First-principles data

| crystal | symmetry | case | theory | shortest N–Se bond length, q = +2 [Å] | off-center distance of the N dopant, charge state +2 [Å] | shortest N–Se bond length, q = +1 [Å] | off-center distance of the N dopant, charge state +1 [Å] | shortest N–Zn bond length, q = 0 [Å] | off-center distance of the N dopant, charge state 0 [Å] |
|---|---|---|---|---|---|---|---|---|---|
| MgZn7Se8 | F-43m, No. 216 | substitutional nitrogen impurity at the selenium site (N_Se), ordered-alloy host, Wyckoff position 16e, coordinated by 3 Zn and 1 Mg (mean bond length 2.47 Å) | DD-RSH-CAM | 1.83 | 1.20 | 1.97 | 1.18 | 1.95 | 0.49 |